Computed values

Formula, Symmetry, Case, Functional, Remark, Result
diamond cubic Si, Fd-3m, "vacancy of Si next to a vacancy of Si, net spin 1 μB at charge +1 and 0 μB at charge 0", hybrid DFT (HSE06), may be a broken-symmetry spin state; such energies were too low in their lab check, "vertical transition energy for radiative electron capture, initial charge state +1 0.83 eV; vertical defect-to-conduction-band transition energy, initial charge 0 1.05 eV; vertical luminescence energy for valence-band hole capture, initial defect charge 0 0.09 eV; vertical photoionization energy for hole emission from charge state +1 0.31 eV"
corundum-type gallia, -, "F_O defect, with the pure elements as reservoirs", rev-vdW-DF2 with HSE06 band edges, not checked against measurements, energy of defect formation with the Fermi level at the gap centre -1.17 eV; equilibrium charge state for a mid-gap Fermi level 1 e
Cp adsorbed on Al/Ni-terminated NiAl(110), -, -, rev-vdW-DF2, -, adsorbate net charge from Bader charge analysis -0.89 e; ΔΦ upon adsorption (1 adsorbate per 0.94 nm²) -0.81 eV; upper end of the adsorbate's harmonic vibrational spectrum 3101 cm^-1
MoI2* + H* -> MoI* + HI* step on the Si-terminated tetragonal MoSi2(112) slab, -, -, optB88-vdW//rev-vdW-DF2, this method puts whole depositions too far uphill, ΔE_rxn (species adsorbed separately) 1.90 eV
gaseous GeF4(OMe2), -, -, PBE0-D3(BJ), -, molecular dipole moment 5.37 D; E(HOMO) -9.27 eV; calculated HOMO-LUMO energy gap 8.12 eV; E_ZPE 243.1 kJ/mol; S⦵(298 K) 423 J/(mol K); harmonic ν̃ of the most intense IR band 726 cm^-1
gaseous POBr⁺, -, "doublet, cation of: bromooxophosphorus", ωB97X-D3(BJ), -, phosphorus–oxygen distance 1.446 Å; phosphorus–bromine distance 2.108 Å; ∠Br–P–O 125 degrees
Sn-doped monoclinic ZrO2 (P21/c) with 6.25% of cation sites substituted, -, "stress-free, one quasi-random Zr30Sn2O64 cell", r2SCAN+rVV10, -, β 99.0 degrees; cell volume divided by the number of cation sites 35.03 Å3
cristobalite-like GeSe2, I-42d, Mo on Ge's site, DD-RSH-CAM, -, q_max (stable charge states) 1 e; lowest stable defect charge state -3 e
"excess Ga atom dissolved in methylated organosilicate (SiCOH), one –CH3 per Si", -, "charge +2, Fermi level at mid-gap, mean over cells' lowest sites", PBEsol on r2SCAN geometries, not checked against measurements; the glass is a bond-switching model, E_sol (ref. bulk Ga) 5.08 eV; solution energy with a gas-phase Ga atom as reference 2.02 eV
amorphous Ga-Zn oxide (Ga:Zn = 1:5), -, "O atom (bonded to 4 Zn; 3.32 Å from the defect) at an O vacancy (charge +2; the missing O was bonded to 4 Zn; nearest metals Zn at 2.3 Å, Zn at 2.7 Å, Zn at 2.8 Å, Zn at 3.4 Å and Zn at 3.7 Å)", DFT (r2SCAN), such values missed their lab check; a learned potential made the glass, ¹⁷O quadrupolar coupling constant C_Q 2.19 MHz; electric-field-gradient (EFG) asymmetry η 0.78
V4Zn5, I4/mmm, -, rev-vdW-DF2, not checked against measurements, formation energy -0.05 eV atom⁻¹
alpha-Si3N4, P31c, "In on Si's site, on the 6c site with 4 N neighbours at a mean 1.74 Å, with the pure elements as reservoirs", r2SCAN with HSE06 band edges, not converged with the cell's size; not checked against measurements, energy of defect formation with the Fermi level at the gap centre 4.01 eV; equilibrium charge state for a mid-gap Fermi level -1 e
monoclinic zirconium oxide, P21/c, "(F_i + H_i) complex, in its lowest form at each charge", hybrid DFT (HSE06), the pair may not be bound; it may have changed its form; not checked against measurements, (0/-2) charge transition level above the VBM at -2% biaxial strain in the (001) plane 4.519 eV
6-atom Mo cluster on single-layer hexagonal BN, -, "lowest form found, unreacted with the surface", rev-vdW-DF2, the same calculation in r2SCAN+rVV10 missed its lab check, "per-atom dissociation energy of the supported cluster into isolated adatoms 3.62 eV; reaction energy for cluster(N) → cluster(N−1) + isolated adatom, all adsorbed 5.23 eV; energy per atom above the bulk-metal reference 2.88 eV; per-atom atomization energy of the supported cluster, to free atoms and the bare surface 3.88 eV; energy cost of dividing into two surface-bound clusters with 4 and 2 atoms 5.32 eV; energy cost of dividing into two surface-bound clusters with 3 and 3 atoms 6.38 eV"
m-hafnium dioxide, -, "vanadium substitutional on Hf, charge +1", DFT (r2SCAN), such values missed their lab check, "initial-state O 1s core-level binding energy shift relative to the pristine crystal for an atom 2.4 Å from the defect center (higher value of 2 inequivalent site types at that distance) 0.09 eV; initial-state O 1s BE shift vs. pristine bulk (one atom, 3.7 Å from defect center) 0.21 eV; initial-state O 1s BE shift vs. pristine bulk (one atom, 4.3 Å from defect center) 0.40 eV"
"bare, unpassivated (110) RuAl", -, "N atom (in C5H16NSi2; bonded to H and 2 Si, and to Ru of the surface) of reacted SiMe3(NHSiMe3) (split into C5H16NSi2 (on Ru) and CH3 (on Ru)), coverage 1.00 per nm²", r2SCAN on r2SCAN+rVV10 geometries, other products may be lower, "ground-state partial charge on N from Bader analysis -1.82 e; Bader charge on N in the core-hole state, including the charge of the hole -1.55 e; gain in QTAIM electron population of the adsorbate due to the core hole (exaggerates the charge transfer) 0.65"